Calculated properties

tetragonal O6 Pb1 Sn1 Sr1 Ti1 (P4/mmm) was studied in SevenNet-0 (machine-learned potential), where its enthalpy of formation equals -2.28 eV/atom.
Within DFT (r2SCAN), monoclinic C1 N1 Nb1 Ti1 (Cm) is found to have an enthalpy of formation of -1.27 eV/atom.
GeZrO4 (P-4m2) was studied in DFT (PBE), where its enthalpy of formation equals -2.29 eV/atom.
tetragonal As1 Cd2 Rb1 Se1 (I-4m2) was studied in MACE-MPA-0 (machine-learned potential), where its enthalpy of formation equals -0.48 eV/atom.
trigonal B1 Ga1 P2 (P3m1) was studied in DFT (r2SCAN), where its enthalpy of formation equals -0.22 eV/atom.
CdIn (R-3m) was studied in PET-OMAD-S (machine-learned potential), where its enthalpy of formation equals 0.03 eV/atom.
rhombohedral Na1 Sb1 Se2 (R-3m) was studied in DFT (r2SCAN), where its enthalpy of formation equals -0.73 eV/atom.
A nanosheet of Ga1 S1 was studied in MS2, where its enthalpy of formation equals -0.69 eV/atom.
Within rSCAN, nichromite (NiCr2O4) (remark: doubtful: it includes the strain energy of another functional's geometry) is found to have an enthalpy of formation of -2.00 eV/atom. Experiment gives it a formation enthalpy of -1375.7 kJ/mol (cubic, 298 K).
Within DFT (PBE), hexagonal Bi1 Cr1 Ti1 (P-62m) (remark: doubtful) is found to have an enthalpy of formation of 0.26 eV/atom.
hexagonal In1 Li1 O2 (P63/mmc) was studied in TPSS (remark: doubtful: it includes the strain energy of another functional's geometry), where its enthalpy of formation equals -1.68 eV/atom.
trigonal Au3 Sb4 Sn2 (P-3m1) was studied in DFT (PBE) (remark: doubtful: it includes the strain energy of another functional's geometry), where its enthalpy of formation equals 0.01 eV/atom.
monoclinic O8 Si3 Sn1 (C2/m) was studied in DFT (PBEsol), where its enthalpy of formation equals -2.47 eV/atom.
Within PET-OMAD-S (machine-learned potential), trigonal Al3 B5 N8 (P3m1) (remark: doubtful: it includes the strain energy of another functional's geometry) is found to have an enthalpy of formation of -0.62 eV/atom.
Within DFT (PBE), tetragonal Ag2 Pb1 S4 Zn1 (I-42m) is found to have an enthalpy of formation of -0.26 eV/atom.
Within rVV10, Ti4S2Se3Te3 (P3m1) is found to have an enthalpy of formation of -0.87 eV/atom.